Simulation summary

Crystal; Case; Theory; Remark; Transition level above valence band of Ge (0/-1) [eV]
an O dangling bond (backed by one Ge) near the interface of GeO2 on Ge(001) (model 2); 4.3 Å into the amorphous GeO2 from interface 2; HISS; "one site in one model; one charge is only metastable; the same calculation in HSE06 missed its lab check"; -0.76
Ge dangling bond (backed by two Ge and one O) with P in place of the Ge near the interface of HfO2 on Ge(001); interface 2 (lower Ge(001) face in contact with HfO2), 0.3 Å into the Ge; TASK; "one site in one model; one charge is only metastable; the same calculation in HSE06 missed its lab check"; 0.94